r2SCAN+rVV10 gives a surface Zn atom (bonded to 3 O, and to C of the adsorbate; 1.1 Å below the adsorbate-free surface's top heavy atom) beside intact adsorbed CO on hydroxyl-terminated wurtzite ZnO(0001) with bridging OH at a surface density of 5.6 nm⁻² (coverage 0.92 per nm²) (remark: the slab has an unscreened polarization field; a bond of the surface opens) a d_min(Zn–O) of 1.96 angstrom, a largest bonded Zn–O distance of 2.05 angstrom and a d(Zn–C_ads) of 2.08 angstrom.